CH3OH* → CH3O* + H* on Mo(321) precovered with 6.3 Br/nm², slab area 1.11 × 10⁻¹⁴ cm² per cell; r2SCAN+rVV10//rev-vdW-DF2 (remark: the same calculation in rev-vdW-DF2 missed its lab check on clean surfaces' barriers); activation energy from the adsorbed reactant 0.36 eV; reverse reaction barrier with respect to separately adsorbed products 1.83 eV; E_TS(covered) − E_TS(clean), both relative to the gas phase 0.25 eV
*CH3O → *HCHO + *H on Mo5Si3(110) (Si-terminated); r2SCAN+rVV10//rev-vdW-DF2 (remark: the same calculation in rev-vdW-DF2 missed its lab check); activation energy from the adsorbed reactant 1.54 eV
the reaction Rh(EtCp)(cod)* → Rh(cod)* + (EtCp)* on Rh(211) precovered with 7.9 O per nm², 1.78 nm² cell, cod: 1,5-cyclooctadiene; r2SCAN+rVV10//rev-vdW-DF2 (remark: the same calculation in rev-vdW-DF2 missed its lab check on clean surfaces' barriers; the slab's lower magnetic state isn't used); activation energy from the adsorbed reactant 0.96 eV
reaction Zr(CH3)2(Cp)* → Zr(CH3)(Cp)* + CH3* on Al-terminated D023-ZrAl3(110); RPBE//rev-vdW-DF2; activation energy from the adsorbed reactant 0.24 eV
decomposition of adsorbed Hf(NH3)F to adsorbed HfF and adsorbed NH3 on Hf/N-terminated HfN(100); rev-vdW-DF2 (remark: this method missed its lab check); activation energy from the adsorbed reactant 0.86 eV
the reaction Si2H6* → 2 SiH3* on Ni/Si-terminated NiSi(111) precovered with 6.9 Cl per nm², 1.16 nm² cell; RPBE//rev-vdW-DF2 (remark: the surface itself rearranges; the layer rearranges into a higher form than its reference, and a lower one may exist; only an estimate, as no saddle converged; the reactant is unbound in this method, so this means little); activation energy from the adsorbed reactant 1.65 eV
reaction Ru(dmpd)2* → Ru(CH3C(CH)CHC(CH2)CH3)(dmpd)* + H* on Ru(0001) precovered with 7.5 O per nm², 1.59 nm² cell, dmpd: 2,4-dimethylpentadienyl; r2SCAN+rVV10//rev-vdW-DF2 (remark: the same calculation in rev-vdW-DF2 missed its lab check on clean surfaces' barriers); activation energy from the adsorbed reactant 0.27 eV; E_TS(covered) − E_TS(clean), both relative to the gas phase 0.54 eV
CH3N* → CH3* + N* step on the (001) face of Al/Cu-terminated η2-CuAl, indexed with b < c < a; optB88-vdW//rev-vdW-DF2 (remark: the same calculation in rev-vdW-DF2 missed its lab check); activation energy from the adsorbed reactant 1.92 eV
CH3NH2(ads) → CH3(ads) + NH2(ads) on Al/Cu-terminated θ CuAl2(101); RPBE//rev-vdW-DF2; activation energy from the adsorbed reactant 1.84 eV; apparent activation energy relative to the gas-phase reactant 1.28 eV
AlCl3* → AlCl2* + Cl* on Al/Ni-terminated NiAl(110) with 3.7 Cp/nm² preadsorbed, slab area 1.64 × 10⁻¹⁴ cm² per cell; RPBE//rev-vdW-DF2 (remark: an adsorbed state may be short-lived; the saddle has no imaginary mode on a rigid slab); activation energy from the adsorbed reactant 2.03 eV
O2* → 2 O* on O-precovered Ir(211) (9.1 O/nm²), slab area 1.09 × 10⁻¹⁴ cm² per cell; optB88-vdW//rev-vdW-DF2 (remark: the same calculation in rev-vdW-DF2 missed its lab check on clean surfaces' barriers; the layer rearranges into a higher form than its reference, and a lower one may exist; the layer has a lower arrangement that the search missed; the search may have missed a lower arrangement of the layer); activation energy from the adsorbed reactant 0.19 eV; reverse reaction barrier with respect to separately adsorbed products 1.49 eV
surface reaction TaNI3(ads) → TaI3(ads) + N(ads) on ε-TaN(10-11) with N termination; r2SCAN+rVV10//rev-vdW-DF2 (remark: the same calculation in rev-vdW-DF2 missed its lab check); activation energy from the adsorbed reactant 2.73 eV
adsorbed Co(CH2CHCH2)(CO)3 splitting into adsorbed Co(CH2CHCH2)(CO)2 and adsorbed CO on the Si-terminated (111) facet of CoSi2, precovered with 5.4 CH3 nm⁻², slab area 1.49 × 10⁻¹⁴ cm² per cell; rev-vdW-DF2 (remark: this method missed its lab check on clean surfaces' barriers; the surface itself rearranges; only an estimate, as no saddle converged); activation energy from the adsorbed reactant 1.06 eV
reaction ScCp3* → Sc(cyclo[CCHCHCHCH])Cp2* + H* on Al/Sc-terminated Al3Sc(111) precovered with 6.9 H per nm², slab area 2.03 × 10⁻¹⁴ cm² per cell; r2SCAN+rVV10//rev-vdW-DF2 (remark: the same calculation in rev-vdW-DF2 missed its lab check on clean surfaces' barriers; the surface itself rearranges; the search may have missed a lower arrangement of the layer; only an estimate, as no saddle converged); activation energy from the adsorbed reactant 0.71 eV; E_TS(covered) − E_TS(clean), both relative to the gas phase 0.16 eV
decomposition of surface-bound Ni(CH2CHCH2)2 to surface-bound Ni(CH2CHCH2)(CH2CCH2) and H on Si-terminated NiSi2(111) bearing an H precoverage of 7.8 per nm², slab area 1.15 × 10⁻¹⁴ cm² per cell; r2SCAN+rVV10//rev-vdW-DF2 (remark: the same calculation in rev-vdW-DF2 missed its lab check on clean surfaces' barriers; the layer rearranges into a higher form than its reference, and a lower one may exist; the barrier may be too low, as DFT didn't follow the whole path); activation energy from the adsorbed reactant 1.52 eV; apparent activation energy relative to the gas-phase reactant -0.03 eV; E_TS(covered) − E_TS(clean), both relative to the gas phase 1.64 eV
reaction Pt(MeCp)* → Pt(cyclo[C(CH2)CHCHCHCH])* + H* on Pt(111); optB88-vdW//rev-vdW-DF2 (remark: the same calculation in rev-vdW-DF2 missed its lab check; the barrier may be too low, as DFT didn't follow the whole path); activation energy from the adsorbed reactant 0.78 eV
reaction SiH2SiH2* → 2 SiH2* on Si-terminated ZrSi2(021) (axes c < a < b); RPBE//rev-vdW-DF2 (remark: a much lower path may exist); activation energy from the adsorbed reactant 1.46 eV
AlH2(N(CH3)2)(ads) → AlH(N(CH3)2)(ads) + H(ads) on Ni2Al3(10-11) (Al-terminated); rev-vdW-DF2 (remark: this method missed its lab check); activation energy from the adsorbed reactant 0.52 eV; apparent activation energy relative to the gas-phase reactant -2.13 eV
reaction TiCpCl2* → TiCpCl* + Cl* on Si-terminated TiSi(210) (axes b < c < a); rev-vdW-DF2 (remark: this method missed its lab check); activation energy from the adsorbed reactant 0.46 eV
the reaction SiI3* → SiI2* + I* on Si-terminated hexagonal MoSi2(10-11); RPBE//rev-vdW-DF2 (remark: the surface itself rearranges; an adsorbate has partly split; further bonds break past the saddle); activation energy from the adsorbed reactant 0.06 eV
PH_ads → H_ads + P_ads on RuAl(110), Al/Ru-terminated; r2SCAN+rVV10//rev-vdW-DF2 (remark: the same calculation in rev-vdW-DF2 missed its lab check; the slab's lower magnetic state isn't used); activation energy from the adsorbed reactant 0.30 eV
AlI3* → AlI2* + I* on Br-precovered, Al-terminated Al3Ta(110) (7.2 Br/nm²), slab area 1.4 × 10⁻¹⁴ cm² per cell; r2SCAN+rVV10//rev-vdW-DF2 (remark: the same calculation in rev-vdW-DF2 missed its lab check on clean surfaces' barriers; the surface itself rearranges; the layer rearranges into a lower form than its reference; an adsorbed state may be short-lived; the layer has a lower arrangement that the search missed; counts from the reactant's rearranged layer; may include a further rebuilding of the surface); activation energy from the adsorbed reactant 0.93 eV
reaction Ti(N(CH3)2)2Cl2* → Ti(CH3NCH2)(N(CH3)2)Cl2* + H* on Si-terminated C49-TiSi2(021) (axes a < c < b); RPBE//rev-vdW-DF2 (remark: the barrier may be too low, as DFT didn't follow the whole path; the reactant is unbound in this method, so this means little); activation energy from the adsorbed reactant 1.04 eV